Computed values

[r²SCAN] ScTiFeCo [F-43m, #216]: rigidity modulus = 72 GPa, Young's modulus = 181 GPa
[r2SCAN+rVV10] InSb2S4I [C2/m]: rigidity modulus = 21 GPa, Young's modulus = 51 GPa
[r2SCAN+rVV10] TlNbO2F2 [Pc, #7]: rigidity modulus = 23 GPa, Young's modulus = 62 GPa
[r²SCAN] Tb3ZrS6 [Pnnm]: rigidity modulus = 45 GPa, Young's modulus = 114 GPa
[r²SCAN] TiGeSi [C2/c, #15]: rigidity modulus = 106 GPa, Young's modulus = 251 GPa
[r²SCAN] Ba3Ir2O9 [P6_3/mmc, #194]: rigidity modulus = 36 GPa, Young's modulus = 94 GPa
[r²SCAN] SiO2 [Cc, #9]: rigidity modulus = 29 GPa, Young's modulus = 62 GPa [lab value: SiO2 (amorphous, fused silica): Young's modulus 72 GPa (fibre); SiO2 (amorphous, silica glass): shear modulus 31.2 GPa]
[r²SCAN] Sr3V2WO9 [P4/mmm, #123]: rigidity modulus = 104 GPa, Young's modulus = 262 GPa
[r²SCAN] L12 ScGa3 [Pm-3m]: rigidity modulus = 42 GPa, Young's modulus = 108 GPa
[r²SCAN] CoPd2 [Immm, #71]: rigidity modulus = 60 GPa, Young's modulus = 160 GPa
[r²SCAN] MnNiSn [Cmcm, #63]: rigidity modulus = 41 GPa, Young's modulus = 110 GPa
[r2SCAN+U] Ag2Ni4MnFePd2(PO4)6 [C2]: rigidity modulus = 50 GPa, Young's modulus = 133 GPa
[r2SCAN+rVV10] Ge5Sb2Te8 [P-3m1, #164]: rigidity modulus = 30 GPa, Young's modulus = 72 GPa
[r²SCAN] Fe3Cu2Au3 [P4/mmm, #123]: rigidity modulus = 32 GPa, Young's modulus = 91 GPa
[GGA-PBEsol] TiTa4N6 [P6_322, #182]: rigidity modulus = 204 GPa, Young's modulus = 498 GPa
[r²SCAN] HfTaN2 [Pbcm, #57]: rigidity modulus = 185 GPa, Young's modulus = 464 GPa
[r²SCAN] AuO [C2/c, #15]: rigidity modulus = 24 GPa, Young's modulus = 66 GPa
[r²SCAN] CdZnAs4 [Cc]: rigidity modulus = 28 GPa, Young's modulus = 72 GPa
[r²SCAN] TiVSi4 [F222, #22]: rigidity modulus = 135 GPa, Young's modulus = 318 GPa
[r2SCAN+rVV10] Be5Se4S [P3m1]: rigidity modulus = 59 GPa, Young's modulus = 144 GPa
[r²SCAN] HoNb3O6 [Cm, #8], ISPIN = 1: rigidity modulus = 109 GPa, Young's modulus = 271 GPa
[GGA-PBEsol] Ba13Sn5Te12 [P-3m1]: rigidity modulus = 18 GPa, Young's modulus = 46 GPa
[r²SCAN] MgAlF5 [C2/c, #15]: rigidity modulus = 51 GPa, Young's modulus = 120 GPa
[r²SCAN] SrPd2Zn2 [I4/mmm, #139]: rigidity modulus = 22 GPa, Young's modulus = 60 GPa
[GGA-PBEsol] Co3RuGa4 [Im-3m, #229]: rigidity modulus = 102 GPa, Young's modulus = 264 GPa
[r2SCAN+rVV10] Ag2SnTe3 [Cmc2_1, #36]: rigidity modulus = 12 GPa, Young's modulus = 33 GPa
[r2SCAN+U] pyrochlore Lu2Mn2O7: rigidity modulus = 126 GPa, Young's modulus = 317 GPa
[r²SCAN] TaGeAs [P4/nmm, #129]: rigidity modulus = 106 GPa, Young's modulus = 259 GPa
[r2SCAN+U] CuTaO3 [R-3c, #167]: rigidity modulus = 85.7 GPa, Young's modulus = 228 GPa
[r²SCAN] CuB3SeS3 [C2/m, #12]: rigidity modulus = 55 GPa, Young's modulus = 133 GPa
[r2SCAN+rVV10] In6Te11Se4 [Cm, #8]: rigidity modulus = 17 GPa, Young's modulus = 41 GPa
[r²SCAN] WO3 [P6, #168]: rigidity modulus = 48 GPa, Young's modulus = 129 GPa